GaTi4C2S(11-20) slab [P-6m2, #187], film thickness 7.8 Å | r²SCAN+D3(BJ)-ATM | surface energy 2.6 J/m2
CuIrMg4(110) slab [P4/mmm, #123], film thickness 9.1 Å | r2SCAN | surface energy 1.3 J/m2
Co6Fe2Sc3Zr5 [C2, #5] | GAM | net moment 0.3 μB/atom
nickel stannate (NiSnO3) [R3c, #161], Cu on the Ni site, 1/8 substitution | PBEsol | net spin moment of the cell 0.926 μB | largest spin moment on one atom 1.388 μB
Sn3Au2In2 [I4mm, #107], Ag on the In site (12-fold site), 1/10 substitution | optB88-vdW | density of states within about 0.4 eV of the Fermi level 0.397 states/eV per atom
AlPtCa(100) slab [Pnma, #62], film thickness 3.5 Å | HSE06 | work function 3.6 eV
Mo2Ta2C3(010) slab [C2/m, #12], film thickness 7.7 Å | PBEsol | surface energy 3.5 J/m2
YSc2In3N6 [Cm], neutral N vacancy (next to 3 In, 2 Sc and 1 Y), 24-atom cell | r2SCAN (remark: doubtful: the moment doesn't fit the electron count, so bands are partly filled on this k-mesh) | net spin moment of the cell 0.771 μB | largest spin moment on one atom 0.091 μB
In2Te3 [C2/m], sheet, 1 layer | HISS | theoretical band gap 1.6 eV; vs experimental value: bulk In2Te3 (α, F-43m): band gap 1.2 eV (0 K)
Cu2Ni2Ru(10-11) slab [R-3m, #166], film thickness 8.8 Å | PBEsol | surface energy 2.5 J/m2
lithium azide (LiN3), (010) surface, film thickness 9.9 Å | optB86b-vdW (remark: doubtful: it includes the strain energy of another functional's geometry) | surface energy 0.3 J/m2
AlFe2Mo(110) slab [Fm-3m, #225], film thickness 10.2 Å | r2SCAN (remark: not the ground state; doubtful) | density of states within about 0.2 eV of the Fermi level 0.945 states/eV per atom | spin polarisation near the Fermi level -24.74 % | largest spin moment on one atom 1.954 μB
GaB3N3P [P3m1], (11-20) surface, 4.3 Å film | r²SCAN+rVV10 | ionization energy 5.2 eV
Cd3S2Se [P63mc], (10-10) surface, 3.6 Å film | CHGNet 0.3.0 (machine-learned potential) | surface energy 0.1 J/m2
neptunium trihydride (NpH3) [P-3m1, #164], Y on the Np site, 1/12 substitution | HSE06 | density of states within about 0.4 eV of the Fermi level 0.115 states/eV per atom | spin polarisation near the Fermi level -0.81 % | net spin moment of the cell 3.799 μB | largest spin moment on one atom 2.990 μB
ordered BeSnP0.5As1.5 [C2, #5], Pb on the Sn site, 10% Pb-doped | r2SCAN | theoretical widest gap near the Fermi level 0.839 eV | theoretical gap between filled and empty levels 0.839 eV
CrMn4O8 [C2/m, #12], neutral Cr-on-Mn antisite (site 1 of 3), 26-atom host supercell, chemical potentials taken from the elemental phases | r²SCAN+rVV10 (remark: not the ground state) | defect formation energy -0.7 eV
tetragonal SrTiO3 [I4/mcm], Gd substituting for Ti, 1 in 8 | MACE-MPA-0 (machine-learned potential) | substitution energy 2.3 eV
IrPt [P4/nmm] | r2SCAN | density of states within about 0.2 eV of the Fermi level 1.024 states/eV per atom | mean Fermi velocity 4.805 10⁵ m/s
Zn3Cu2PdSc3 [P-62m, #189] | PBEsol (remark: doubtful: the k-mesh, or the interpolation on it, may be too coarse) | lattice constant a 7.061 Å | lattice constant c 3.347 Å
NiCoZr2(010) slab [P2_1/m, #11], film thickness 6.0 Å | r2SCAN | work function 4.0 eV
GaRuMnTa [F-43m, #216] | PET-OMat-S (machine-learned potential) | energy of formation -0.3 eV/atom
ordered Hf0.2Zr0.8N [I4/mmm, #139], Ti on the Zr site (site 1 of 2), 25% Ti-doped | r2SCAN | lattice constant a 3.193 Å | lattice constant c 22.61 Å | mean distance from the doped site to its 6 nearest neighbours 2.238 Å | change in volume per atom -3.532 %
L10 CuAu, Lu on the Au site, 1/16 substitution | r2SCAN | density of states within about 0.4 eV of the Fermi level 0.294 states/eV per atom